Calculated properties

| Formula | System | Method | Average interatomic distance in the bonds that stretch [Å] | Longitudinal Cartesian force constant between the bonded atoms [eV/Å²] |
|---|---|---|---|---|
| (101)-oriented alpha-cristobalite SiO2 with 4.9 Q3 Si-OH surface sites per nm² | band of the antisymmetric Si-C stretch of CH3 bonded to Si (mixed with the rock of CH3 bonded to Si; 2 modes per cell) at the reacting site before the step O-SiMe3* + AlCl3 → O-AlCl2* + SiMe3Cl (earlier: SiMe3(NMe2) binds at O-H and loses NMe2 as HNMe2), cell area 1.6 nm² | r2SCAN+rVV10 | 1.860 | 15.3 |